According to HSE06, Li on Ga's site next to Sn on Ga's site in wurtzite GaN (P63mc) (charge 0, spin 1/2, about C1 symmetry, nucleus: Ga with 4 N at 1.94 to 1.95 Å, 3.51 Å from the atom with the most spin) (remark: the isotropic part lacks core polarization) has a principal value of A(⁶⁹Ga) closest to zero of -9.36 MHz, a ⁶⁹Ga A-tensor eigenvalue of intermediate magnitude of -10.6 MHz and a ⁶⁹Ga A-tensor eigenvalue of largest magnitude of -10.9 MHz.

According to HSE06, Ta substituting for Ga (Ta_{Ga}) in monoclinic Ga₂O₃ (charge +1, spin 1/2, on the Ga site with 6 O at a mean 2.00 Å, about Cs symmetry, nucleus: Ga with 4 O at 1.82 to 1.89 Å, 3.49 Å from the atom with the most spin, mean of 2 alike) (remark: sensitive to the k-mesh; rough, as it's sensitive to the k-mesh; the isotropic part lacks core polarization) has a principal value of A(⁶⁹Ga) closest to zero of 10.3 MHz, a ⁶⁹Ga A-tensor eigenvalue of intermediate magnitude of 10.5 MHz and a ⁶⁹Ga A-tensor eigenvalue of largest magnitude of 12.1 MHz.

According to HSE06, Au substituting for Ga (Au_{Ga}) in GaAs (charge 0, spin 1, about C3v symmetry, nucleus: Ga with 4 As at 2.43 to 2.45 Å, 4.12 Å from the atom with the most spin, mean of 3 alike) (remark: the ground state is unsure; sensitive to the k-mesh; rough, as it's sensitive to the k-mesh; the isotropic part lacks core polarization) has a principal value of A(⁶⁹Ga) closest to zero of -18.1 MHz, a ⁶⁹Ga A-tensor eigenvalue of intermediate magnitude of -18.1 MHz and a ⁶⁹Ga A-tensor eigenvalue of largest magnitude of -19.1 MHz.

At the HSE06 level, a P-on-Ga antisite (P_{Ga}) in GaP (charge -1, spin 1/2, about C3v symmetry, nucleus: Ga with 4 P at 2.35 to 2.36 Å, 6.93 Å from the atom with the most spin, mean of 3 alike) (remark: rough, as it's sensitive to the k-mesh; the isotropic part lacks core polarization) shows a principal value of A(⁶⁹Ga) closest to zero of 20.9 MHz, a ⁶⁹Ga A-tensor eigenvalue of intermediate magnitude of 21.0 MHz and a ⁶⁹Ga A-tensor eigenvalue of largest magnitude of 24.0 MHz.